InGaZnO4 (amorphous), 24 Ga atoms, defect-free, quenched sample 3
functional: r²SCAN
remark: not checked against measurements; a learned potential made the glass
Ga 1s XPS binding energy shift from the all-Ga average (initial-state approximation, mean of the 20 sites coordinated to 4 O): 0.01 eV
Ga 1s XPS binding energy shift from the all-Ga average (initial-state approximation, mean of the 4 sites coordinated to 5 O): -0.06 eV